AlB2-type ZrB₂ in P6/mmm, vanadium substituting for Zr, 1 in 8 | TM (remark: doubtful: it includes the strain energy of another functional's geometry) | substitution energy 1.71 eV
LaPt2Si2 in Fmmm | MS0 | theoretical band gap 0.00 eV [experiment: LaPt2Si2 (CaBe2Ge2 type, P4/nmm): band gap 0 eV (a metal, no gap)]
MgLaCuZn in F-43m, (110) surface, 4.9 Å film | r2SCAN meta-GGA | work function 2.84 eV
strontium platinum zinc antimonide (SrPt₄ZnSb) in P-1, neutral native Pt interstitial, 42-atom cell | HSE06 hybrid DFT | density of states within about 0.4 eV of the Fermi level 0.234 states/eV per atom
Sc-Cu-Al compound ScCu₄Al in F-43m, neutral Cu antisite on the Sc site, 24-atom cell | HSE06 hybrid DFT | density of states within about 0.4 eV of the Fermi level 0.303 states/eV per atom
Ru in Fm-3m, substitutional Ni impurity, 1 in 27 | r2SCAN+rVV10 | density of states within about 0.4 eV of the Fermi level 0.992 states/eV per atom
La2Cu4ZnSi3 in C222, Pb substituting for Si (4-fold site), 1 in 9 | DFT (PBEsol) | density of states within about 0.4 eV of the Fermi level 0.428 states/eV per atom
TaTiCN in R3m | r2SCAN-L | density of states within about 0.4 eV of the Fermi level 0.341 states/eV per atom
h-TiBaO₃, Br substituting for O (site 1 of 2), 1 in 18 | DFT (PBEsol) | theoretical widest gap near the Fermi level 1.921 eV | theoretical gap between filled and empty levels 0.000 eV [experiment: TiBaO3 (P4mm): band gap 3.3 eV (n-type)]
Mg-Y-Sc-Zn compound MgYSc₂Zn₄ in R-3m, (10-10) slab, 4.1 Å film | DFT (PBEsol) | density of states within about 0.2 eV of the Fermi level 1.002 states/eV per atom
Sr-Au-Al compound Sr₂Au₂Al in Fdd2, (100) slab, 8.1 Å film | r2SCAN+D4+SOC (remark: doubtful: it includes the strain energy of another functional's geometry) | surface energy 0.79 J/m²
Cd4ZnS5 in Imm2, (010) surface, 10.2 Å film | r2SCAN meta-GGA | surface energy 0.48 J/m²
Mg-Zr-Pt compound Mg₂ZrPt₃ in P-3m1, Cd substituting for Mg (site 3 of 3), 1 in 12 | WC | density of states within about 0.4 eV of the Fermi level 0.495 states/eV per atom
UOS in P4/nmm, Br substituting for S, 1 in 8 | HSE06 hybrid DFT (remark: doubtful: it includes the strain energy of another functional's geometry) | substitution energy 0.57 eV
calcium copper arsenide (CaCuAs) in I4₁md, (110) slab, 4.3 Å film | HSE06 hybrid DFT | electron affinity 3.65 eV
MoHfCN in P31m | PBEsol+DMFT | largest lasting moment of a d shell in the paramagnet 0.222 μB | largest instantaneous moment of a d shell 1.752 μB